Simulation summary

When unstrained NaO3Ta (orthorhombic perovskite, Pnma) is measured, the band gap is 4.0 eV. Within PBE0@PBE, cubic NaO3Ta (space group Pm-3m, No. 221) (under +3% shear between [110] and [001]) is found to have a theoretical VBM–CBM gap of 4.76 eV.